Simulation summary

Task: estimate the DFT (r2SCAN) result for BaSr8CaBe4Ti2N12 (space group P4/nmm).
Answer: ⟨γ⟩_Wulff 0.58 J/m2, percentage of total facet area from the dominant form in the equilibrium morphology 52 %, degree of flatness of the equilibrium particle shape 2.17, elongation of the equilibrium crystal shape 1, sphericity (Wulff construction) 0.76 and formation energy of a 5 nm nanoparticle -1.054 eV atom⁻¹

Q: What does DFT (r2SCAN) give for Mn$_4$Fe$_8$Ru$_2$Si$_4$Bi$_5$ (space group No. 65)?
A: The ⟨γ⟩_Wulff is 0.70 J/m2, the percentage of total facet area from the dominant form in the equilibrium morphology is 40 %, the degree of flatness of the equilibrium particle shape is 1.29, the elongation of the equilibrium crystal shape is 1.52, the sphericity (Wulff construction) is 0.86 and the formation energy of a 5 nm nanoparticle is 0.143 eV atom⁻¹.

Task: estimate the DFT (r2SCAN) result for Zr$_2$O$_3$ (space group No. 115).
Answer: ⟨γ⟩_Wulff 1.68 J/m2, percentage of total facet area from the dominant form in the equilibrium morphology 39 %, degree of flatness of the equilibrium particle shape 1.12, elongation of the equilibrium crystal shape 1, sphericity (Wulff construction) 0.94 and formation energy of a 5 nm nanoparticle -3.233 eV atom⁻¹

Task: estimate the DFT (r2SCAN) result for Y$_{15}$Ge$_{32}$ (space group No. 150).
Answer: ⟨γ⟩_Wulff 0.59 J/m2, percentage of total facet area from the dominant form in the equilibrium morphology 56 %, degree of flatness of the equilibrium particle shape 2.35, elongation of the equilibrium crystal shape 1, sphericity (Wulff construction) 0.79 and formation energy of a 5 nm nanoparticle -0.489 eV atom⁻¹

Task: estimate the DFT (r2SCAN) result for TaW$_2$As (space group No. 129).
Answer: ⟨γ⟩_Wulff 0.70 J/m2, percentage of total facet area from the dominant form in the equilibrium morphology 76 %, degree of flatness of the equilibrium particle shape 6.73, elongation of the equilibrium crystal shape 1, sphericity (Wulff construction) 0.53 and formation energy of a 5 nm nanoparticle -0.034 eV atom⁻¹

Task: estimate the DFT (r2SCAN) result for PbY$_2$S$_4$ (space group No. 63).
Answer: ⟨γ⟩_Wulff 0.53 J/m2, percentage of total facet area from the dominant form in the equilibrium morphology 34 %, degree of flatness of the equilibrium particle shape 1.25, elongation of the equilibrium crystal shape 1.02, sphericity (Wulff construction) 0.87 and formation energy of a 5 nm nanoparticle -1.793 eV atom⁻¹

Q: What does DFT (r2SCAN) give for Hf$_3$Hg$_2$C$_2$ (space group No. 166)?
A: The ⟨γ⟩_Wulff is 1.39 J/m2, the percentage of total facet area from the dominant form in the equilibrium morphology is 38 %, the degree of flatness of the equilibrium particle shape is 1.5, the elongation of the equilibrium crystal shape is 1, the sphericity (Wulff construction) is 0.85 and the formation energy of a 5 nm nanoparticle is -0.547 eV atom⁻¹.

Task: estimate the r2SCAN+rVV10 result for CsCuHgSnS$_4$ (space group No. 5).
Answer: ⟨γ⟩_Wulff 0.30 J/m2 and formation energy of a 5 nm nanoparticle -0.552 eV atom⁻¹

Task: estimate the DFT (r2SCAN) result for Co15Ni3Pb (space group P-3).
Answer: ⟨γ⟩_Wulff 0.70 J/m2, percentage of total facet area from the dominant form in the equilibrium morphology 79 % and elongation of the equilibrium crystal shape 1

Task: estimate the r2SCAN+rVV10 result for CsNd3Te4 (space group P63/mmc).
Answer: ⟨γ⟩_Wulff 0.58 J/m2, percentage of total facet area from the dominant form in the equilibrium morphology 51 %, degree of flatness of the equilibrium particle shape 1.3, elongation of the equilibrium crystal shape 1, sphericity (Wulff construction) 0.91 and formation energy of a 5 nm nanoparticle -1.515 eV atom⁻¹

Task: estimate the r2SCAN+rVV10 result for rock-salt YN.
Answer: ⟨γ⟩_Wulff 1.33 J/m2, percentage of total facet area from the dominant form in the equilibrium morphology 100 %, degree of flatness of the equilibrium particle shape 1, elongation of the equilibrium crystal shape 1, sphericity (Wulff construction) 0.81 and formation energy of a 5 nm nanoparticle -1.855 eV atom⁻¹

Q: What does DFT (r2SCAN) give for Zr$_2$GeO$_6$ (space group No. 150)?
A: The ⟨γ⟩_Wulff is 1.38 J/m2, the percentage of total facet area from the dominant form in the equilibrium morphology is 63 %, the degree of flatness of the equilibrium particle shape is 1.01, the elongation of the equilibrium crystal shape is 1, the sphericity (Wulff construction) is 0.96 and the formation energy of a 5 nm nanoparticle is -2.934 eV atom⁻¹.

Task: estimate the r2SCAN+rVV10 result for Ta8W (space group P-31m) (face: (2 2 1)).
Answer: ⟨γ⟩_Wulff 3.03 J/m2, percentage of total facet area from the dominant form in the equilibrium morphology 38 %, degree of flatness of the equilibrium particle shape 1, elongation of the equilibrium crystal shape 1.02, sphericity (Wulff construction) 0.95 and formation energy of a 5 nm nanoparticle 0.403 eV atom⁻¹

Task: estimate the DFT (r2SCAN) result for La$_4$IrCu$_2$Si$_3$HBr (space group No. 156).
Answer: ⟨γ⟩_Wulff 0.53 J/m2, percentage of total facet area from the dominant form in the equilibrium morphology 64 %, degree of flatness of the equilibrium particle shape 4.1, elongation of the equilibrium crystal shape 1, sphericity (Wulff construction) 0.68 and formation energy of a 5 nm nanoparticle -0.807 eV atom⁻¹

Q: What does r2SCAN+rVV10 give for Cs$_2$PbC$_{14}$Bi$_6$ (space group No. 6)?
A: The ⟨γ⟩_Wulff is 0.43 J/m2, the percentage of total facet area from the dominant form in the equilibrium morphology is 73 %, the degree of flatness of the equilibrium particle shape is 6.68, the elongation of the equilibrium crystal shape is 1.04, the sphericity (Wulff construction) is 0.55 and the formation energy of a 5 nm nanoparticle is 0.078 eV atom⁻¹.

Q: What does DFT (r2SCAN) give for Ta$_5$Ni$_{35}$CuIn$_5$Te$_4$ (space group No. 38)?
A: The ⟨γ⟩_Wulff is 0.60 J/m2, the percentage of total facet area from the dominant form in the equilibrium morphology is 78 %, the degree of flatness of the equilibrium particle shape is 7.27, the elongation of the equilibrium crystal shape is 1.01, the sphericity (Wulff construction) is 0.52 and the formation energy of a 5 nm nanoparticle is -0.075 eV atom⁻¹.

Task: estimate the r2SCAN+rVV10 result for Y$_2$Si$_2$O$_7$ (space group No. 2).
Answer: ⟨γ⟩_Wulff 1.17 J/m2, percentage of total facet area from the dominant form in the equilibrium morphology 24 %, degree of flatness of the equilibrium particle shape 1.32, elongation of the equilibrium crystal shape 1.12, sphericity (Wulff construction) 0.88 and formation energy of a 5 nm nanoparticle -3.430 eV atom⁻¹

Task: estimate the r2SCAN+rVV10 result for KLiY$_2$Ge$_2$S$_6$ (space group No. 2).
Answer: ⟨γ⟩_Wulff 0.42 J/m2, percentage of total facet area from the dominant form in the equilibrium morphology 33 %, degree of flatness of the equilibrium particle shape 1.82, elongation of the equilibrium crystal shape 1.05, sphericity (Wulff construction) 0.86 and formation energy of a 5 nm nanoparticle -1.388 eV atom⁻¹

Task: estimate the r2SCAN+rVV10 result for CsPt$_6$Te$_2$ (space group No. 69) (remark: with most of the surface rearranged).
Answer: ⟨γ⟩_Wulff 0.72 J/m2, percentage of total facet area from the dominant form in the equilibrium morphology 48 %, degree of flatness of the equilibrium particle shape 2.46, elongation of the equilibrium crystal shape 1.08, sphericity (Wulff construction) 0.80 and formation energy of a 5 nm nanoparticle -0.122 eV atom⁻¹

Q: What does DFT (r2SCAN) give for Sr$_2$Ta$_2$O$_7$ (space group No. 14)?
A: The ⟨γ⟩_Wulff is 0.88 J/m2, the percentage of total facet area from the dominant form in the equilibrium morphology is 46 %, the degree of flatness of the equilibrium particle shape is 1.75, the elongation of the equilibrium crystal shape is 1.12 and the formation energy of a 5 nm nanoparticle is -3.222 eV atom⁻¹.

Q: What does r2SCAN+rVV10 give for CsHf$_{10}$Te$_4$ (space group No. 123)?
A: The ⟨γ⟩_Wulff is 0.65 J/m2, the percentage of total facet area from the dominant form in the equilibrium morphology is 65 %, the degree of flatness of the equilibrium particle shape is 3.75, the elongation of the equilibrium crystal shape is 1, the sphericity (Wulff construction) is 0.70 and the formation energy of a 5 nm nanoparticle is -0.335 eV atom⁻¹.

Q: What does r2SCAN+rVV10 give for Mg$_2$BN$_2$Cl (space group No. 187) (face: (0 0 1)) (remark: with most of the surface rearranged)?
A: The ⟨γ⟩_Wulff is 0.64 J/m2, the percentage of total facet area from the dominant form in the equilibrium morphology is 49 %, the degree of flatness of the equilibrium particle shape is 1.83, the elongation of the equilibrium crystal shape is 1, the sphericity (Wulff construction) is 0.81 and the formation energy of a 5 nm nanoparticle is -1.278 eV atom⁻¹.

Task: estimate the DFT (r2SCAN) result for AlB2-type NbB$_2$ (space group No. 191).
Answer: ⟨γ⟩_Wulff 1.80 J/m2, degree of flatness of the equilibrium particle shape 1.04, elongation of the equilibrium crystal shape 1, sphericity (Wulff construction) 0.88 and formation energy of a 5 nm nanoparticle -0.618 eV atom⁻¹

Q: What does DFT (r2SCAN) give for Na$_2$BaCu$_4$O$_8$ (space group No. 71)?
A: The ⟨γ⟩_Wulff is 0.44 J/m2, the percentage of total facet area from the dominant form in the equilibrium morphology is 68 %, the degree of flatness of the equilibrium particle shape is 1.78, the elongation of the equilibrium crystal shape is 1.85, the sphericity (Wulff construction) is 0.77 and the formation energy of a 5 nm nanoparticle is -1.203 eV atom⁻¹.

Task: estimate the DFT (r2SCAN) result for LiVMoS4 (space group Pmma).
Answer: ⟨γ⟩_Wulff 0.66 J/m2, percentage of total facet area from the dominant form in the equilibrium morphology 59 % and degree of flatness of the equilibrium particle shape 3.17

Task: estimate the r2SCAN+rVV10 result for Th3P4-type Th$_3$As$_4$.
Answer: ⟨γ⟩_Wulff 1.38 J/m2, degree of flatness of the equilibrium particle shape 1, elongation of the equilibrium crystal shape 1, sphericity (Wulff construction) 0.98 and formation energy of a 5 nm nanoparticle -1.303 eV atom⁻¹

Task: estimate the r2SCAN+rVV10 result for Ba$_2$Ge$_3$Si (space group No. 164).
Answer: ⟨γ⟩_Wulff 0.66 J/m2, percentage of total facet area from the dominant form in the equilibrium morphology 35 %, degree of flatness of the equilibrium particle shape 1, elongation of the equilibrium crystal shape 1.25, sphericity (Wulff construction) 0.94 and formation energy of a 5 nm nanoparticle -0.437 eV atom⁻¹

Task: estimate the DFT (r2SCAN) result for double perovskite Ba2MgWO6 (space group Fm-3m).
Answer: ⟨γ⟩_Wulff 1.18 J/m2, percentage of total facet area from the dominant form in the equilibrium morphology 45 %, degree of flatness of the equilibrium particle shape 1, elongation of the equilibrium crystal shape 1, sphericity (Wulff construction) 0.97 and formation energy of a 5 nm nanoparticle -2.887 eV atom⁻¹

Q: What does DFT (r2SCAN) give for Ir (space group No. 194)?
A: The ⟨γ⟩_Wulff is 2.68 J/m2, the percentage of total facet area from the dominant form in the equilibrium morphology is 33 %, the degree of flatness of the equilibrium particle shape is 1.01, the elongation of the equilibrium crystal shape is 1, the sphericity (Wulff construction) is 0.94 and the formation energy of a 5 nm nanoparticle is 0.345 eV atom⁻¹.

Q: What does DFT (PBEsol) give for C40 TiSi$_2$?
A: The ⟨γ⟩_Wulff is 1.93 J/m2, the percentage of total facet area from the dominant form in the equilibrium morphology is 56 %, the degree of flatness of the equilibrium particle shape is 1, the elongation of the equilibrium crystal shape is 1.07, the sphericity (Wulff construction) is 0.96 and the formation energy of a 5 nm nanoparticle is -0.443 eV atom⁻¹.

Task: estimate the r2SCAN+rVV10 result for BaO (space group P63/mmc).
Answer: ⟨γ⟩_Wulff 0.78 J/m2, percentage of total facet area from the dominant form in the equilibrium morphology 44 %, degree of flatness of the equilibrium particle shape 1, elongation of the equilibrium crystal shape 1.13, sphericity (Wulff construction) 0.95 and formation energy of a 5 nm nanoparticle -2.696 eV atom⁻¹

Q: What does DFT (r2SCAN) give for Zr$_2$Ta (space group No. 164)?
A: The ⟨γ⟩_Wulff is 1.68 J/m2, the percentage of total facet area from the dominant form in the equilibrium morphology is 33 %, the degree of flatness of the equilibrium particle shape is 1.14, the elongation of the equilibrium crystal shape is 1, the sphericity (Wulff construction) is 0.97 and the formation energy of a 5 nm nanoparticle is 0.458 eV atom⁻¹.